DFT results

* P8Se11O [P1]: MACE-MPA-0+D3(BJ) (machine-learned potential) volume per atom 25 Å3/atom
* Sn3Zr2SSe9 [P3m1]: r2SCAN+D3(BJ) volume per atom 26 Å3/atom
* Ru6CoSi7 [P4/mmm]: BEEF-vdW volume per atom 12 Å3/atom
* RuNiPtTi [F-43m]: MACE-MPA-0 (machine-learned potential) volume per atom 14 Å3/atom